DFT results

According to LAK on r²SCAN geometries, an O atom (bonded to 2 In, 1 Ga and 1 Zn; 3.19 Å from the defect) at an O vacancy holding two H (charge 0; as two H on metals; the missing O was bonded to 3 In and 1 Zn; nearest metals In at 2.1 Å, In at 2.3 Å, Zn at 2.3 Å, In at 2.4 Å and Zn at 2.9 Å) in non-crystalline InGaZnO₄ (remark: such values missed their lab check; a learned potential made the glass; includes a lasting rearrangement of the glass) has a quadrupole coupling C_Q of ¹⁷O of -2.60 MHz.